Simulation summary

compound & functional & remark & result \\
\hline
Al substituting for Si in plane 2 (site 2, 4 Si neighbors) at the a-Ti0.33Si0.67/Si interface, sample 4 & r2SCAN (VASP, relaxed) & - & segregation energy E_seg from the bulk -0.48 eV; ΔSBH for electrons 0.410 eV; volume increase due to the dopant 1.39 Å³ \\
B substituting for Si in plane 2 (site 2, 4 Si neighbors) at the a-Ni0.50Si0.50/Si interface, sample 3 & HSE06 (our DFT code, unrelaxed, k points: 2) & - & segregation energy E_seg from the bulk -0.3 eV; ΔSBH for electrons 0.404 eV \\
GaH insertion into H3Si-OCH3 & ωB97M-V (PySCF, def2-TZVPD, basis: jun-cc-pV(T+d)Z) & - & ΔE of reaction -43.69 kJ mol⁻¹ \\
Ga hopping along Si⁰-Si³⁺-O at a rough Si(001)/SiO2 interface (entry 2: Si-Si 2.27 Å, Si-O-Si 124°) with charge +1 & HSE06 hybrid DFT & - & formation energy ΔEf w.r.t. the atom in c-Si and a host carrying the same net charge -1.20 eV; final-state energy relative to the initial state of the hop 3.79 eV; activation energy for migration 5.13 eV \\
oxygen on Pt(111), after 1000 L of O2 at 450 K & the mean of r2SCAN and BEEF-vdW & a saddle wasn't confirmed & E_ads of the last O atoms -1.08 eV; average adsorption energy per O atom -1.07 eV \\
Ru (10-13) grain boundary (structure 2) with C at interstitial site 2 & r2SCAN meta-GGA & - & grain boundary excess volume 0.332 angstrom; specific grain boundary resistance 0.83 fΩ m² \\
a Σ27(115) grain boundary in Cu with C in hole 1, in a 2-fold cell & r2SCAN meta-GGA & - & E_seg per defect -0.967 eV; γGB 0.338 J/m2; grain boundary excess volume 0.292 angstrom; specific grain boundary resistance 0.392 fΩ m² \\
B for Si in plane 3 (site 2, with 4 Si as neighbours) at a contact of amorphous Ti0.50Si0.50 on Si, sample 16 & r2SCAN (our DFT code, unrelaxed, k points: 2) & - & segregation energy E_seg from the bulk -0.38 eV; ΔSBH for electrons 0.366 eV \\
In for Si in the film (site 1, with 2 Mo and 2 Si as neighbours) at a contact of amorphous Mo0.33Si0.67 on Si, sample 3 & r2SCAN meta-GGA & - & volume increase due to the dopant 3.08 Å³; energy retained once the dopant has been removed 0.00093 eV; unsigned residual change in volume following dopant removal 0.057 Å³ \\
Σ = 13 (320) CSL boundary in molybdenum (second configuration) containing one carbon impurity in each of interstices 1 and 2 & LDA (VASP, on a learned potential's structure) & - & E_seg per defect -2.42 eV \\
silicon migration by the B–Si²⁺–O pathway (entry 25, boron in place of Si⁰, Si–Si = 2.35 Å, Si–O–Si = 134°) in model D of the interface between (110) silicon and SiO2 & r2SCAN (VASP, on a learned potential's structure, cutoff ev: 600, mesh: 3) & - & final-state energy relative to the initial state of the hop 1.45 eV \\
Ru (20-21) GB with O_i (site 1) + C_i (site 2) & r2SCAN meta-GGA & - & grain boundary excess volume 0.591 angstrom; specific grain boundary resistance 0.836 fΩ m² \\
O on Nb(110) exposed to 1000 L O2 at 400 K & kinetic Monte Carlo on PET-MAD (a learned potential) & - & O* coverage 0.96 ML \\
S_Si in the film at the a-Ti0.50Si0.50/Si interface (sample 1, site 2, neighbors: 5 Ti, 3 Si) & r2SCAN (our DFT code, on VASP's structure, k points: 4) & - & segregation energy E_seg from the bulk -1.78 eV; ΔSBH for electrons 0.072 eV \\
oxygen on Rh_ML/Os(0001) & HSE06 (VASP, free layers: 2, layers: 4) & - & E_ads(O) at 1/4 ML -1.59 eV; adsorption energy of oxygen on increasing the coverage from 1/4 to 1/2 ML -1.23 eV; work function shift at 1/4 ML coverage 0.62 eV \\
a-Ti0.62(Si,Ge)0.38/Si0.5Ge0.5 junction (sample 4) with one Ge atom of the amorphous film (site 6, next to 7 Ti and 2 Si) replaced by S & r2SCAN (VASP, unrelaxed, k points: 4) & - & segregation energy E_seg from the bulk -2.48 eV; ΔSBH for electrons -0.014 eV \\
F hopping along O-Si⁴⁺-O in amorphous SiO2, model D (around 25: Si-O-Si 117° and 124°) with charge -1 & HSE06 hybrid DFT & - & activation energy for migration 1.58 eV \\
Σ13(320) Cu grain boundary with O substituted at the loose site and a vacancy at the tight site & r2SCAN (CP2K, on a learned potential's structure, mesh ang: 42, transmission mesh ang: 220) & - & specific grain boundary resistance 0.704 fΩ m² \\
oxygen on a monolayer of Rh on Os on Ru(0001) at +3% strain & BEEF-vdW (Quantum ESPRESSO, free layers: 2, k points: 12, layers: 4) & - & E_ads(O) at 1/4 ML -1.72 eV; work function shift at 1/4 ML coverage 1.04 eV \\
a Σ9(114) grain boundary in Mo with O for its roomy atom & r2SCAN meta-GGA & - & E_seg per defect -2.56 eV; γGB 0.17 J/m2; grain boundary excess volume 0.530 angstrom \\
O2 on a clean Pt monolayer on Ru(0001) & the mean of r2SCAN and BEEF-vdW & - & energy barrier for O2 dissociation 0.90 eV; adsorption energy of dissociatively adsorbed O2 -0.51 eV; work function before O2 adsorption 5.60 eV \\
Se substituting for Si in plane 2 (site 1, 4 Si neighbors) at the a-Ti0.50Si0.50/Si interface, sample 19 & r2SCAN (our DFT code, on VASP's structure) & - & segregation energy E_seg from the bulk -1.90 eV; ΔSBH for electrons -0.236 eV \\
B for Ge in plane 3 (site 3, with 2 Ge and 2 Si as neighbours) at a contact of amorphous Ti0.50(Si,Ge)0.50 on Si0.5Ge0.5, sample 3 & a tunnelling model on HSE06+SOC & - & log10(ρc [Ω·cm²]) -9.21 \\
Ir Σ5(210) GB with B inserted into cavity 1 & LDA (CP2K, on a learned potential's structure) & - & specific grain boundary resistance 0.514 fΩ m² \\
Sb_Si at the a-Ti0.50Si0.50/Si contact (sample 10, plane 1, site 2, neighbours: 2 Ti, 2 Si) & HSE06+SOC & - & segregation energy E_seg from the bulk -1.40 eV; ΔSBH for electrons -0.110 eV \\
P for Si in plane 2 (site 1, with 1 Ti and 4 Si as neighbours) at a contact of amorphous Ti0.50Si0.50 on Si, sample 7 & r2SCAN (VASP, relaxed, k points: 4) & - & segregation energy E_seg from the bulk -0.41 eV; ΔSBH for electrons -0.157 eV; volume increase due to the dopant -3.27 Å³ \\
Si hopping along O-Si⁴⁺-O in amorphous SiO2, model A (around 12: Si-O-Si 123° and 154°) & HSE06 (VASP, on a learned potential's structure) & - & final-state energy relative to the initial state of the hop 1.43 eV \\
oxygen adsorbed on Co(0001) strained by -3.5% & the mean of r2SCAN and BEEF-vdW & - & E_ads(O) at 1/4 ML -2.40 eV; adsorption energy of oxygen on increasing the coverage from 1/4 to 1/2 ML -1.38 eV; differential O chemisorption energy (1/2 → 1 ML) -0.36 eV; work function shift at 1/4 ML coverage 0.85 eV; wavenumber of the perpendicular mode of adsorbed O at 1/4 ML 529 1/cm; layer inversion energy for the two outermost layers under adsorbed oxygen 0.00 eV/atom \\
B_i in the a-Ti0.50Ge0.50 layer of a contact to Ge (site 1, coordination 3 Ti + 5 Ge, sample 2) & HSE06+SOC & - & segregation energy E_seg from the bulk -0.02 eV; ΔSBH for electrons 0.07 eV \\
Σ13(510) GB in Cu with C_i (site 1) + O_Cu (roomy site) + vacancy (tight site) & r2SCAN (our DFT code, on a learned potential's structure, mesh ang: 32) & - & E_seg per defect -0.86 eV \\
Σ3(112) GB in Mo with S segregated to the large-volume substitutional site & r2SCAN meta-GGA & - & E_seg per defect -1.24 eV; γGB -0.95 J/m2; grain boundary excess volume 0.987 angstrom; specific grain boundary resistance 1.128 fΩ m² \\
O2 on Mo(110), with oxygen at 3/4 ML & BEEF-vdW (VASP, free layers: 2, k points: 12, layers: 4) & - & energy barrier for O2 dissociation 0.00 eV; adsorption energy of dissociatively adsorbed O2 -6.09 eV; work function before O2 adsorption 6.33 eV \\